Within GGA-PBEsol, Mg4Au3Ga in P4/mmm (remark: without LO-TO splitting) is found to have a highest-frequency Γ mode without LO–TO splitting of 283 cm-1.
Within r²SCAN, a scandium substitutional on nickel in ilmenite nickel(II) titanate in R-3 (25% Sc-doped) (remark: not the ground state) is found to have a calculated widest gap in the density of states around EF of 1.971 eV and a calculated HOMO-LUMO gap of 0.000 eV.
Within r²SCAN, a neutral O vacancy (site 1 of 4) in CoP2O7 in C2 (30-atom cell) is found to have a calculated widest gap in the density of states around EF of 0.439 eV and a calculated HOMO-LUMO gap of 0.237 eV.
Within r²SCAN, ZrNiGe in P4/nmm is found to have a lattice parameter a of 3.841 Å and a cell length c of 6.421 Å.
Within GGA-PBEsol, a neutral palladium monovacancy (next to 7 Ga, 1 Hf and 6 Pd) in HfPd3Ga2 in P-3m1 (supercell size: 36 atoms) is found to have a density of states within about 0.4 eV of the Fermi energy of 0.455 states/eV per atom.
A platinum substitutional on tantalum in ditantalum silicide (Ta2Si) in I4/mcm (1 of 16 replaced) was studied in optB88-vdW, where its density of states within about 0.4 eV of the Fermi energy equals 0.573 states/eV per atom.
Within HSE, the (11-20) LiAuH2 surface in R-3m (d_slab = 14.1 Å) (remark: doubtful: the k-points may have missed a band edge, or a crossing of bands) is found to have a CBM depth below vacuum of 3.7 eV.
The (11-20) surface of GaAl3AsSb3 in P3m1 (10.7 Å film) was studied in HSE, where its calculated band gap Eg equals 1.6 eV.
A neutral platinum monovacancy (next to 10 Ni and 2 Pt) in Pt3Ni5 in Cmmm (supercell size: 32 atoms) was studied in GGA-PBEsol, where its density of states within about 0.4 eV of the Fermi energy equals 1.504 states/eV per atom, its spin polarisation in the vicinity of the Fermi level equals -45.76 %, its net spin magnetic moment per cell equals 17.21 μB and its maximum local spin moment equals 0.775 μB.
Within HSE, a sulfur substitutional on oxygen (next to 1 Al) in tricalcium aluminate (Ca3Al2O6) in I4/mmm (1 of 30 replaced) (remark: doubtful: it includes the strain energy of another functional's geometry) is found to have an energy of substitution of 3.2 eV.
A two-dimensional (2D) nanosheet of ordered W0.5Mo0.5SeTe in Cm (2-layer-thick film) was studied in MACE-MPA-0+D3(BJ) (machine-learned potential), where its cleavage energy Ecl equals 0.5 J m⁻².
Within HSE03, a nickel substitutional on cobalt in Cr2CoGaO6 in R3 (14.3% Ni-doped) (remark: doubtful) is found to have a calculated widest gap in the density of states around EF of 1.545 eV, a calculated HOMO-LUMO gap of 0.936 eV, a net spin magnetic moment per cell of 39 μB and a maximum local spin moment of 2.881 μB.
Within HISS, the (100) NaCd2InS4 surface in I-42m (d_slab = 15.1 Å) is found to have a CBM depth below vacuum of 4.3 eV.
A germanium substitutional on indium (site 1 of 2) in ordered In0.5Ga0.25Al0.25As in P3m1 (1 of 8 replaced) was studied in PBEsol+D3(BJ) (remark: doubtful: it includes the strain energy of another functional's geometry), where its energy of substitution equals 0.8 eV.
ZrAgAl in Cmcm was studied in GGA-PBEsol, where its density of states within about 0.2 eV of the Fermi energy equals 0.441 states/eV per atom, its modulus of rigidity (Hill average) equals 51.38 GPa, its modulus of elasticity (Hill average) equals 134.3 GPa, its Poisson's ratio (Voigt–Reuss–Hill average) equals 0.307, its longitudinal sound velocity vl (polycrystalline) equals 5.144 km s⁻¹ and its transverse wave speed cT in a polycrystalline solid equals 2.716 km s⁻¹.
Within HSE, ordered Mg0.25Zn0.5Hg0.25S0.25Te0.75 in Amm2 is found to have a hole conductivity effective mass (directional harmonic mean) of 0.244 m_e and an energy relative to the composition-weighted average of MgZn3STe3 and MgHg3STe3 in their Amm2 forms of -11.86 meV atom⁻¹.
Within PET-OMat-S (machine-learned potential), ordered ZrIn0.5Al0.5 in Pmmm is found to have a modulus of rigidity (Hill average) of 43.15 GPa, a modulus of elasticity (Hill average) of 112.4 GPa, a Poisson's ratio (Voigt–Reuss–Hill average) of 0.303, a longitudinal sound velocity vl (polycrystalline) of 4.853 km s⁻¹, a transverse wave speed cT in a polycrystalline solid of 2.581 km s⁻¹ and an elastic-constant Debye temperature TD of 312.3 K.
Within r²SCAN, Ca3Cu7ZnAg in R-3m is found to have a volume per atom of 17 Å³/atom.
Within HSE, the (010) BaCu2Sb2Se6 surface in P-1 (d_slab = 13.6 Å) is found to have a calculated minimum direct band gap of 1.358 eV.
IrBiS in Pca21 was studied in r2SCAN+rVV10+SOC (remark: doubtful: it includes the strain energy of another functional's geometry), where its E_f equals -0.3 eV per atom.
Within r²SCAN, a potassium substitutional on strontium in Sr2CoPdN in P4/mmm (1 of 12 replaced) is found to have an energy of substitution of 1.8 eV.
A hafnium substitutional on lutetium in YLu2TaO7 in Cmcm (1 of 8 replaced) was studied in r²SCAN, where its lattice parameter a equals 7.355 Å, its b-axis length equals 10.34 Å, its cell length c equals 7.314 Å, its mean distance between the dopant and its 7 nearest neighbours equals 2.155 Å and its atomic volume change ΔΩ/Ω0 equals -0.941 %.
Within GAM, the (110) MgGa2 surface in I4/mmm (d_slab = 8.6 Å) is found to have a surface energy γ of 0.7 J m⁻².
The (11-20) surface of Rh2Co3Ni in P3m1 (6.4 Å film) was studied in GGA-PBEsol, where its workfunction equals 4.6 eV.